First-principles data

r²SCAN run on cubic wolfram (space group No. 229), hydrostatic tensile loading (remark: past the first instability in r2SCAN) finished: W–W bond length (most elongated bond, mean linear strain ε = 12%) = 3.072 angstrom, W–W bond length (most elongated bond, mean linear strain ε = 14%) = 3.127 angstrom, W–W bond length (most elongated bond, mean linear strain ε = 16%) = 3.181 angstrom, W–W bond length (most elongated bond, mean linear strain ε = 18%) = 3.236 angstrom, W–W bond length (most elongated bond, mean linear strain ε = 20%) = 3.291 angstrom